DFT results

Crystal  Space group  System  Method  Remark  Result
rhombohedral BaTiO3  R3m  Ge substituting for O, 1 in 21  r²SCAN+D3(BJ)  -  net spin moment of the cell 2 μB; largest spin moment on one atom 0.668 μB
CGe5Si3Sn3  Cm  -  DFT (r2SCAN)  -  density of states within about 0.4 eV of the Fermi level 0.039 states/eV per atom
Cd5STe4  I-4m2  -  DFT (r2SCAN)  -  theoretical widest gap near the Fermi level 1.065 eV; theoretical gap between filled and empty levels 1.065 eV
O4S3TeZr4  I4mm  -  MACE-MPA-0+D3(BJ) (machine-learned potential)  -  bulk modulus 80 GPa
Ga3N2P  Imm2  -  r²SCAN+D3(BJ)+SOC  -  theoretical widest gap near the Fermi level 0.494 eV; theoretical gap between filled and empty levels 0.494 eV
Ag7Pd2(0001)  P-31m  20.8 Å film  DFT (r2SCAN)  -  density of states within about 0.2 eV of the Fermi level 0.293 states/eV per atom
Pd3PtW2  -  (110) slab, about 9 Å thick (on the ordered crystal's own axes)  OFR2  -  density of states within about 0.2 eV of the Fermi level 0.587 states/eV per atom
GaHf2Zn2(110)  Cmmm  8.0 Å film  hybrid DFT (HSE06)  -  theoretical band gap 0.0 eV
Sb3Sn  Pmm2  neutral V_Sn, 32-atom cell, Sn-rich  hybrid DFT (HSE06)  doubtful: it includes the strain energy of another functional's geometry  formation energy 0.9 eV
GaIn7Se5Te3  P3m1  neutral V_In (site 1 of 7), 48-atom cell  rVV10  doubtful  net spin moment of the cell 0.331 μB; largest spin moment on one atom 0.034 μB
Co7Ga  Fm-3m  Si substituting for Ga, 1 in 4  DFT (PBEsol)  doubtful  net spin moment of the cell 38.69 μB
Ge4SSe3  P2_1  Cl_S, 1 in 4  rVV10  -  substitution energy 0.2 eV
1T'-tantalum ditelluride  -  La_Ta (site 1 of 2), 1 in 9  MACE-MPA-0 (machine-learned potential)  doubtful: it includes the strain energy of another functional's geometry  substitution energy -0.7 eV
Al3As4Ga2P  R3m  Zn_Al (site 2 of 3), 1 in 21  hybrid DFT (HSE06)  doubtful: it includes the strain energy of another functional's geometry  substitution energy 1.7 eV
Cd2OSe  I-42d  (110) surface, 7.9 Å film  DFT (r2SCAN)  -  surface energy 0.5 J/m2
Ag2CdSiTe4  I-42m  -  DFT (r2SCAN)  -  volume 32 Å³/atom